First-principles data

LC-ωPBE predicts that Cu2CaSiSe4 (I-42m) (remark: without LO-TO splitting) has an ω_max(Γ) of 460 1/cm.
rVV10 predicts that ZrSe2I2 (C2/m) has an average electron effective mass of 0.82 m_0.